{"formula": "intermetallic Ba2NiCu(11-20) slab", "sg": "R3m", "case": "8.6 Å thick film", "xc": "PBEsol", "calculated band gap [eV]": 0.0}
{"formula": "Mo3Zn2N (molybdenum zinc nitride)", "sg": "P4132", "xc": "r2SCAN", "volume [Å³ per atom]": 13}
{"formula": "B1 MgSe", "case": "vanadium at the Mg position, 1 out of 16", "xc": "PBEsol", "net spin moment of the cell [μB]": 2.999, "largest spin moment on one atom [μB]": 2.524}
{"formula": "Al3N2As", "sg": "P3m1", "case": "neutral N vacancy (site 3 of 4), 36-atom cell", "xc": "rev-vdW-DF2", "density of states within about 0.4 eV of the Fermi level [states/eV per atom]": 0.202}
{"formula": "Ca3Mg6SbP2As3", "sg": "P31m", "xc": "GLLB-SC", "hole mass (harmonic mean over directions) [m_e]": 0.356}
{"formula": "intermetallic La5Pt2Sn", "sg": "Fmmm", "xc": "HSE06", "density of states within about 0.4 eV of the Fermi level [states/eV per atom]": 0.752}
{"formula": "intermetallic Ca2Rh3Zn", "sg": "R-3m", "case": "Ga at the Zn position (Ga_Zn), 1 out of 4", "xc": "PBEsol", "substitution energy [eV]": -0.8}
{"formula": "Mo2V2STe7", "sg": "P3m1", "case": "In substituting for V (6-fold site), 1 in 6", "xc": "r2SCAN+rVV10", "density of states within about 0.4 eV of the Fermi level [states/eV per atom]": 0.472, "spin polarisation near the Fermi level [%]": 29.72, "net spin moment of the cell [μB]": 7.448, "largest spin moment on one atom [μB]": 1.969}
{"formula": "Rb2CaSn2Se4", "sg": "C2/m", "case": "(010) surface, 6.2 Å film", "xc": "HSE12", "remark": "doubtful: the cell's symmetry or starting geometry may have kept it from a lower structure", "ionization potential [eV]": 5.1}
{"formula": "ordered PbS0.75Se0.25", "sg": "Cmmm", "case": "neutral Se-on-S antisite (Se_S) (site 2 of 2), 32-site supercell, all Δμ = 0 relative to the elemental phases", "xc": "rVV10", "remark": "doubtful: it includes the strain energy of another functional's geometry", "formation energy [eV]": 0.3}
{"formula": "intermetallic ZrPd2Ag(110) slab", "sg": "P4/mmm", "case": "4.8 Å thick film", "xc": "PBEsol", "surface energy [J/m²]": 1.4}
{"formula": "Cu5AgO2 (copper silver oxide)", "sg": "Cm", "xc": "r2SCAN", "mean distance from Ag to its 2 nearest neighbours [Å]": 2.629, "mean distance from Cu to its 2 nearest neighbours [Å]": 2.041}
{"formula": "CaGa4O7 (calcium gallium oxide)", "sg": "C2/c", "case": "S at the O position (S_O) (site 1 of 4), 1 out of 14", "xc": "r2SCAN", "lattice constant a [Å]": 13.66, "lattice constant b [Å]": 9.298, "lattice constant c [Å]": 5.621, "mean distance from the doped site to its 2 nearest neighbours [Å]": 2.221, "change in volume per atom [%]": 5.579}
{"formula": "ZrTeS4", "sg": "P2/m", "xc": "r2SCAN+D3(BJ)", "formation energy [eV per atom]": -0.9}
{"formula": "SnS2 (tin sulfide)", "sg": "Fd-3m", "xc": "DD-r2SCANH", "calculated widest gap near the Fermi level [eV]": 2.413, "calculated gap between filled and empty levels [eV]": 2.413, "experimental value": "SnS2 (P-3m1): band gap 2.28 eV (single crystal, p-type, halogen-free vapor transport, 5% excess sulfur)"}
{"formula": "intermetallic BaNi3", "sg": "P63/mmc", "case": "La at the Ba position (La_Ba), 1 out of 8", "xc": "PBEsol", "density of states within about 0.4 eV of the Fermi level [states/eV per atom]": 1.105}
{"formula": "Zr2TiSnO8 (zirconium titanium tin oxide)", "sg": "C222", "xc": "MACE-MPA-0 (machine-learned potential)", "formation energy [eV per atom]": -3.0}
{"formula": "ordered CaZn2Ga1.5Al0.5", "sg": "P-4m2", "xc": "HSEsol", "density of states within about 0.4 eV of the Fermi level [states/eV per atom]": 0.281}
{"formula": "ordered Ga0.8Al0.2P0.6As0.4", "sg": "R3m", "xc": "r2SCAN", "lattice constant a [Å]": 3.919, "lattice constant c [Å]": 47.98}
{"formula": "Rb2ReCl6 (rubidium rhenium chloride)", "sg": "Fm-3m", "case": "neutral vacant Re site (Va_Re), 36-atom supercell", "xc": "r2SCAN", "remark": "not the ground state", "mean outward shift of the defect site's first shell of neighbours [Å]": 0.369, "largest shift of a host atom [Å]": 0.369}
{"formula": "intermetallic W2Co3Pt4", "sg": "C2/m", "xc": "TM", "remark": "doubtful: it includes the strain energy of another functional's geometry", "formation energy [eV per atom]": -0.2}
{"formula": "NbCoPtAl", "sg": "F222", "xc": "LDA", "spin polarisation near the Fermi level [%]": 18.00, "largest spin moment on one atom [μB]": 0.847}
{"formula": "Zr3CuAl3Ge2 (zirconium copper aluminum germanide)", "sg": "P-62m", "case": "neutral Al-on-Ge antisite (Al_Ge), 27-atom supercell", "xc": "PBEsol", "density of states within about 0.4 eV of the Fermi level [states/eV per atom]": 0.405}
{"formula": "ordered In0.375Ga0.125Al0.5As", "sg": "Cm", "case": "neutral vacant In site (Va_In) (site 3 of 3), 32-atom supercell", "xc": "EV93", "net spin moment of the cell [μB]": 1.094, "largest spin moment on one atom [μB]": 0.310}
{"formula": "RuO2 (ruthenium oxide)", "sg": "C2/m", "case": "(100) surface plane, 20.7 Å thick film", "xc": "TASK", "calculated band gap [eV]": 0.0, "experimental value": "bulk RuO2 (phase not stated): band gap 0 eV (metallic, no gap)"}
{"formula": "intermetallic La9Ru4In5", "sg": "I4/mmm", "case": "neutral vacant In site (Va_In) (8-fold site), 36-site supercell, all Δμ = 0 relative to the elemental phases", "xc": "HSE06", "remark": "doubtful: it includes the strain energy of another functional's geometry", "formation energy [eV]": 2.3}
{"formula": "K2MgCoH6", "sg": "P-3m1", "xc": "OFR2", "density of states within about 0.2 eV of the Fermi level [states/eV per atom]": 0.302}
{"formula": "ZrSnS3Se", "sg": "C2/m", "case": "Sb at the Sn position (Sb_Sn) (next to 4 S and 2 Se), 1 out of 4", "xc": "LDA", "calculated gap between filled and empty levels [eV]": 0.000}
{"formula": "Cd3HgTe4", "sg": "Amm2", "case": "S substituting for Te (next to 4 Cd), 1 in 16", "xc": "DD-RSH-CAM", "calculated widest gap near the Fermi level [eV]": 1.149, "calculated gap between filled and empty levels [eV]": 1.149, "experimental value": "Cd0.75Hg0.25Te (alloy, F-43m): optical gap 1.15 eV (film, electrodeposited as x = 0.72, annealed at 300 C with Hg loss, optical absorption)"}
{"formula": "AgBiOSe(101) slab", "sg": "P4/nmm", "case": "7.3 Å thick film", "xc": "HSE06", "mean distance to the nearest neighbour [Å]": 2.445, "distance between the film's outermost nuclei [Å]": 7.069, "shortest distance between two atoms [Å]": 2.105}
{"formula": "ordered MgS0.2Te0.8", "sg": "Imm2", "xc": "HSE06", "calculated band gap [eV]": 2.8}
{"formula": "GaAl5As4Sb2", "sg": "P2", "case": "neutral Ga interstitial, 24-atom cell", "xc": "TASK", "calculated widest gap near the Fermi level [eV]": 0.801, "calculated gap between filled and empty levels [eV]": 0.000}